Computed values

3C-silicon carbide in F-43m, No. 216, Pb(C) defect, charge +3, 3 unpaired electrons by r2SCAN -> distance from Pb to Si (the 4 nearest Si) 2.41 Å, stretching force constant between Pb and Si (the 4 nearest Si) 12.0 eV/Å²